First-principles data

According to G0W0@ωB97X-D3(BJ)//ωB97X-D3(BJ), gaseous SnCl2(NMe2)2 (name: dichlorobis(dimethylamido)tin) has an ionization energy of occupied level 1, counted from the highest, degenerate levels grouped of 8.9 eV.
At the G0W0@ωB97X-D3(BJ)//ωB97X-D3(BJ) level, gaseous V(OH)2 (name: dihydroxovanadium) (remark: not checked against measurements) shows an ionization energy of occupied level 1, counted from the highest, degenerate levels grouped of 7.7 eV, an ionization energy of occupied level 2, counted from the highest, degenerate levels grouped of 8.5 eV, an ionization energy of occupied level 3, counted from the highest, degenerate levels grouped of 11.5 eV, an ionization energy of occupied level 4, counted from the highest, degenerate levels grouped of 12.0 eV, an ionization energy of occupied level 5, counted from the highest, degenerate levels grouped of 15.9 eV and an ionization energy of occupied level 6, counted from the highest, degenerate levels grouped of 17.5 eV.